Computed values

V3GaO8 [Cm], spins ferromagnetic by GAM => net magnetic moment μ 0.17 μB per atom
KLaRu₂O₆ (potassium lanthanum ruthenium oxide) [No. 12] by optB88-vdW (remark: doubtful: the gap is so narrow that the bands may be crossed or inverted) => calculated VBM–CBM gap 0.02 eV
H₁₁Na₂O₈P [No. 31], +3% uniaxial deformation along [100] by r2SCAN+D3(BJ) (remark: without LO-TO splitting) => maximum zone-center phonon frequency (no LO-TO splitting) 3589 cm-1
NiBi₂O₆ (nickel bismuth oxide) [No. 136], ISPIN = 1 by r²SCAN => average volume per atom 12.7 Å3/atom